Computed values

Calculations on a sheet of CoTe2 with DFT-PBEsol yield a frequency of the lowest Γ-point optical mode (negative values denote imaginary frequencies) of 112.7 cm⁻¹.
Calculations on ordered Ga0.25Al0.75S (space group I-42m) with DFT-PBEsol yield a formation enthalpy of -0.5 eV atom⁻¹.